{"compound": "orthorhombic LuBeF5", "space_group": "No. 62", "method": "PBE0", "volume [Å^3/atom]": 13}
{"compound": "monoclinic Tl2Ag2TeS", "space_group": "No. 11", "method": "r2SCAN+rVV10", "volume [Å^3/atom]": 25}
{"compound": "Li3Zr4Ni4In3Pb", "space_group": "R3m", "method": "HSE06 hybrid DFT", "volume [Å^3/atom]": 16}
{"compound": "rhombohedral TiTaRe2", "space_group": "No. 166", "method": "r2SCAN meta-GGA", "volume [Å^3/atom]": 16}
{"compound": "monoclinic PbPoO3", "space_group": "No. 9", "method": "r2SCAN+rVV10", "volume [Å^3/atom]": 16}
{"compound": "rhombohedral BeAlON", "space_group": "No. 160", "method": "HSE06 hybrid DFT", "volume [Å^3/atom]": 9}
{"compound": "trigonal calcium magnesium nitride", "space_group": "No. 164", "method": "r2SCAN meta-GGA", "volume [Å^3/atom]": 13}
{"compound": "orthorhombic InSbSe3", "space_group": "No. 62", "method": "HSE06+D3", "volume [Å^3/atom]": 26}